| Formula | System | Method | Remark | Result |
|---|---|---|---|---|
| wurtzite GaN alloyed with In at 33.3% of the cation sites | fully relaxed, one Ga$_{32}$In$_{16}$N$_{48}$ SQS, uniform switching through the layered hexagonal (P6_3/mmc) structure | r2SCAN+rVV10 | not checked against measurements | energy barrier to polarisation reversal, ΔE$_{b}$ 419.7 meV per formula unit; energy of the switched state relative to the initial state, with the dopant sites unchanged 0.2 meV per formula unit; half the switched polarization along c 124.0 μC/cm² |
| wurtzite AlN alloyed with In at 8.33% of the cation sites | (0001) thin film, in-plane biaxial strain -2%, one Al$_{44}$In$_{4}$N$_{48}$ quasirandom supercell, homogeneous ferroelectric switching along the path through the planar h-BN-like configuration | r2SCAN+rVV10 | not checked against measurements | energy barrier to polarisation reversal, ΔE$_{b}$ 641.6 meV per formula unit; energy of the switched state relative to the initial state, with the dopant sites unchanged 0.1 meV per formula unit; half the switched polarization along c 142.1 μC/cm² |
| polar o-ZrO$_{2}$ co-doped with cation-site Ga (6.25%) and anion-site F (3.12%) | stress-free cell, one SQS of composition Zr$_{30}$Ga$_{2}$O$_{62}$F$_{2}$, uniform +P to -P reversal, polar ↔ spacer layers | HSE06 on r2SCAN+rVV10 geometries | not checked against measurements | energy barrier to polarisation reversal, ΔE$_{b}$ 43.9 meV per formula unit |
| polar orthorhombic (Pca21) HfO$_{2}$ with Sn on 25% of the cation sites | stress-free cell, one SQS of composition Hf$_{24}$Sn$_{8}$O$_{64}$, uniform +P to -P reversal, polar ↔ spacer layers | r2SCAN+rVV10 | not checked against measurements; the path passes a structure below both polar states | energy barrier to polarisation reversal, ΔE$_{b}$ 12.0 meV per formula unit |
| vacancy-compensated Ca-doped Pca2₁ HfO$_{2}$, Ca on 3.12% of cation sites and vacancies on 1.56% of O sites | (001) film, ε$_{xx}$ = ε$_{yy}$ = 0%, single SQS cell (Hf$_{31}$CaO$_{63}$), lowest unconstrained switching pathway found, 32 f.u. switched | DFT (PBEsol) | not checked against measurements; the path passes a structure below both polar states | energy barrier to polarisation reversal, ΔE$_{b}$ 32.1 meV per formula unit |
| polar orthorhombic (Pca21) HfO$_{2}$ with Si on 6.25% of the cation sites | (001) film, ε$_{xx}$ = ε$_{yy}$ = +1%, single SQS cell (Hf$_{30}$Si$_{2}$O$_{64}$), lowest unconstrained switching pathway found, 32 f.u. switched | r2SCAN+rVV10 | not checked against measurements; the polar phase is strongly distorted; the path passes a structure below both polar states | energy barrier to polarisation reversal, ΔE$_{b}$ 2.5 meV per formula unit |
| wurtzite Al0.67Sc0.33N with Y on 8.33% of the cation sites | stress-free, one quasi-random Al28Sc16Y4N48 cell, uniform polarization reversal through the layered hexagonal structure | DFT (PBEsol) | not checked against measurements | energy barrier to polarisation reversal, ΔE$_{b}$ 58.3 meV per formula unit; energy of the switched state relative to the initial state, with the dopant sites unchanged 3.9 meV per formula unit |
| wurtzite AlN alloyed with Sc at 33.3% of the cation sites | unstressed, one Al$_{32}$Sc$_{16}$N$_{48}$ SQS, +P to −P along the lowest unconstrained path located, 48 f.u. switched | r2SCAN meta-GGA | not checked against measurements | energy barrier to polarisation reversal, ΔE$_{b}$ 58.1 meV per formula unit |